First-principles data

| Compound | Space group | Case | Functional | Remark | Spring constant along the Cr–N axis for each of the 2 nearest N atoms [eV/Å²] | k_stretch(Cr–N) for the 3rd nearest N [eV/Å²] | Spring constant along the line from chromium to the 4th closest nitrogen atom [eV/Å²] |
|---|---|---|---|---|---|---|---|
| wurtzite aluminum nitride | P63mc | chromium atom occupying an aluminum lattice site, neutral charge state, spin magnetic moment 3 μB | DFT (PBEsol) | from a small supercell, whose images affect the defect strongly; the force constants are rough; sensitive to a small gap between the defect's levels | 8.7 | 6.5 | 8.4 |